Simulation summary

| Compound | Space group | Case | Method | Remark | Result |
|---|---|---|---|---|---|
| triclinic GaAlZn$_{3}$CdNa$_{2}$Se$_{8}$ | P1, triclinic | - | MACE-MPA-0 (machine-learned potential) | - | atomic volume 26.4 Å³/atom |
| tetragonal CuAuZn$_{4}$ | P4/mmm, tetragonal | - | vdW-DF2 | - | average DOS within approximately ±0.2 eV of the Fermi level 0.265 states/eV per atom |
| monoclinic AlScY$_{4}$N$_{6}$ | C2/m, monoclinic | - | DFT (LDA) | doubtful: the gap is so narrow that the bands may be inverted | m$_{h}$* (harmonic average over directions) 0.407 m0 |
| Mg4Pt2GaGe | P-6m2 | - | DFT-PBEsol | - | ρ(300 K) 9.8 μΩ-cm |
| triclinic VBiPbO$_{5}$ | P$\bar{1}$, triclinic | 2.5 GPa | DFT-r2SCAN | - | lowest ω$_{opt}$(Γ) (< 0 if imaginary) 46.56 1/cm; ε$_{∞}$ (isotropic average) 5.170; isotropically averaged refractive index n(λ → ∞) 2.274 |
| cubic CuRhScSi | F$\bar{4}$3m, cubic | - | DFT-r2SCAN | - | formation energy per atom -0.64 eV atom⁻¹ |
| HgPb3Se3Te | R3m | at 8 GPa | GFN1-xTB (tight binding) | without LO-TO splitting | top zone-centre optical mode 169 1/cm |
| Ta2SbAsO10 | P-4 | - | DFT-r2SCAN | doubtful: two programs disagree under PBEsol | static dielectric constant κ 18.7 |
| Cs2Rb2K3NaS4 | Fmm2 | - | DFT-r2SCAN | - | static dielectric constant κ 9.5 |
| tetragonal SnGeSi$_{4}$ | I$\bar{4}$m2, tetragonal | - | DFT-r2SCAN | doubtful: two programs disagree under PBEsol | lattice thermal conductivity parallel to c (300 K) 28.77 W/m-K |
| Mg2Cd2STe3 | Cm | -1.2% biaxial strain in the (001) plane | DFT-r2SCAN | - | lattice parameter a 14.68 Å; lattice parameter b 4.413 Å; c 7.824 Å; density 4.572 g/cc; mean nearest-neighbour distance 2.652 Å; shortest center-to-vertex distance in the S coordination polyhedron 2.528 Å |
| tetragonal Zr$_{2}$SiAsTe$_{2}$ | P$\bar{4}$m2, tetragonal | - | rVV10 | without LO-TO splitting | top zone-centre optical mode 318 1/cm |
| Ge3SnO8 | C2/m | - | PET-OMAD-S (machine-learned potential) | - | arithmetic mean of the Voigt and Reuss shear moduli 117.7 GPa; modulus of elasticity (Hill average) 297.8 GPa; VRH Poisson's ratio 0.265; longitudinal sound speed in the polycrystalline material 7.596 km/s; isotropic aggregate V$_{S}$ 4.294 km/s; Θ$_{D}$ (elastic) 658.4 K |
| orthorhombic Ga$_{2}$InNAs$_{2}$ | Imm2, orthorhombic | applied [100]–[001] shear of +3.38% | DFT-PBEsol | - | lowest ω$_{opt}$(Γ) (< 0 if imaginary) 54.57 1/cm |
| tetragonal ZrLaNaO$_{4}$ | P4/nmm, tetragonal | - | DFT-r2SCAN | doubtful: two programs disagree under PBEsol | c 13.71 Å |
| δ-Al$_{3}$Pd$_{2}$ | - | 1.5 GPa | DFT-r2SCAN | without LO-TO splitting | top zone-centre optical mode 345 1/cm |
| NaLiMgTe2 | P3m1 | - | DFT-r2SCAN | - | CBM effective mass 0.21 m0 |
| rhombohedral AuLiH$_{2}$ | R$\bar{3}$m, rhombohedral | uniaxial [0001] strain of +1.5% | DFT-r2SCAN | - | lattice parameter a 3.194 Å; c 14.52 Å; density 8.001 g/cc; mean nearest-neighbour distance 1.735 Å; shortest center-to-vertex distance in the H coordination polyhedron 1.648 Å; first-shell H bond distance (max.) 1.648 Å |
| monoclinic Al$_{2}$CuSe$_{3}$I | Cm, monoclinic | 8 GPa | DFT-HSE06 | - | computed electronic band gap 2.35 eV |
| BaCaTe2 | P4/mmm | - | DFT-r2SCAN | - | lattice parameter a 4.791 Å; c 6.770 Å; density 4.622 g/cc; mean nearest-neighbour distance 3.385 Å |
| tetragonal AlYSi | P4/nmm, tetragonal | - | DFT-PBEsol | - | ρ(300 K) 37.3 μΩ-cm |
| trigonal Cd$_{2}$Ca$_{3}$ | P$\bar{3}$m1, trigonal | - | PET-MAD-S 1.6 (machine-learned potential) | - | K$_{0}$ 27 GPa |
| cubic AgTeF$_{6}$ | Fm$\bar{3}$m, cubic | - | MS-B86bl | - | formation energy per atom -1.62 eV atom⁻¹ |
| monoclinic Al$_{3}$InN$_{4}$ | Pm, monoclinic | - | DFT-PBEsol | - | density 4.501 g/cc; mean nearest-neighbour distance 1.914 Å; lattice parameter a 5.194 Å; lattice parameter b 3.200 Å; c 5.590 Å; conventional unit-cell parameter β 90.33 deg |